ordered Cd₀.₅Zn₀.₅S (space group I4̄2d, tetragonal)
functional: r²SCAN+D3(BJ)
formation energy from the elements: -0.93 eV/atom

anticotunnite Li₂O
functional: optB88-vdW
formation energy from the elements: -2.02 eV/atom
measured: Li2O (Fm-3m): formation enthalpy -143.1 kcal/mol (298.15 K)

Ti₃Zn₂Al (space group P4/mmm, tetragonal)
functional: r²SCAN
formation energy from the elements: -0.30 eV/atom

CuIn₃As₂Se₂ (space group P4̄m2, tetragonal)
functional: GGA-PBEsol
formation energy from the elements: -0.29 eV/atom